Ba$_{2}$Zn$_{3}$Al$_{4}$Ge (P$\bar{4}$m2, tetragonal) was studied in r²SCAN, where its volume-normalised absorption cross-section of a small spherical particle in water over 400–700 nm equals 13 μm²/μm³ and its volume-normalised absorption cross-section of a small spherical particle in water over 700–1350 nm equals 6.2 μm²/μm³.
HfNb3Al2C2 (P3m1) was studied in r²SCAN, where its ε$_{2}$ at 0.5 eV excluding the intraband (Drude) term equals 52, its ε$_{2}$ at 0.75 eV excluding the intraband (Drude) term equals 25, its ε$_{2}$ at 1 eV excluding the intraband (Drude) term equals 25, its ε$_{2}$ at 1.25 eV excluding the intraband (Drude) term equals 26, its ε$_{2}$ at 1.5 eV excluding the intraband (Drude) term equals 22 and its ε$_{2}$ at 2 eV excluding the intraband (Drude) term equals 16.
TaNb6W (P4/mmm) was studied in r²SCAN, where its volume-normalised absorption cross-section of a small spherical particle in water over 400–700 nm equals 13 μm²/μm³ and its volume-normalised absorption cross-section of a small spherical particle in water over 700–1350 nm equals 5.0 μm²/μm³.
N3PuRa2 (Cmcm, orthorhombic) was studied in r²SCAN, where its electron effective mass equals 0.77 mₑ.
Within r²SCAN, Ba$_{5}$PdAg$_{2}$O (Cmc2$_{1}$, orthorhombic) is found to have a mean Bader charge on barium atoms of 1.15 e, a mean Bader charge on palladium atoms of -1.56 e, a mean Bader charge on silver atoms of -1.36 e and a mean Bader charge on oxygen atoms of -1.46 e.
Within r²SCAN, Sr$_{2}$GaTiS$_{5}$ (Cmc2$_{1}$, orthorhombic) is found to have a NN Ga–S separation of 2.22 angstrom, a NN Ti–S separation of 2.35 angstrom and a NN Sr–S separation of 2.99 angstrom.
Ni$_{5}$Pt$_{6}$In (P2/m, monoclinic) was studied in r²SCAN, where its saturation magnetisation μ_0M_s equals 0.44 T and its degree of spin polarisation at the Fermi energy equals -64 %.
Within r²SCAN, HfNiIrAl (F$\bar{4}$3m, cubic) is found to have an E$_{form}$ of -0.9 eV per atom.
Within r²SCAN, LaRu$_{2}$Ga$_{2}$ (I4/mmm, tetragonal) is found to have an E$_{form}$ of -0.5 eV per atom.
Within r²SCAN, CsRbUO$_{4}$ (I4mm, tetragonal) is found to have a calculated lowest direct bandgap including spin-orbit interaction of 1.78 eV.
BaGaN (Pmma, orthorhombic) was studied in r2SCAN+rVV10, where its solar absorptance of an opaque sample equals 72 %, its luminous transmittance T$_{lum}$ for a 10 nm thin film equals 56 %, its width of the hyperbolic region equals 0.00 eV and its average interband dielectric loss factor ε″ over the 800–2500 nm band equals 8.9.
Within r²SCAN, AlBi2Hf4 (I4/mcm, tetragonal) is found to have a (ρλ)_max (worst transport axis) of 30.2 ×10⁻¹⁶ Ω m² and a spin polarization of the current of 13 %.
Ca$_{2}$GdTaO$_{6}$ (Pc, monoclinic) was studied in r²SCAN, where its Ta quadrupolar coupling magnitude equals 693 MHz and its highest Ta NQR frequency equals 141 MHz.
TiSe (P2$_{1}$/m, monoclinic) was studied in r2SCAN+rVV10, where its DOS at E$_{F}$ equals 0.49 per eV per atom.
Within r²SCAN, Hf2AuGa3 (Cm) is found to have a bulk modulus B$_{0}$ of 134 GPa.
Ba$_{2}$Cu(BO$_{3}$)$_{2}$ (C2/m, monoclinic) was studied in r²SCAN, where its spacing between the uppermost valence band and the next one of like spin equals 0.19 eV.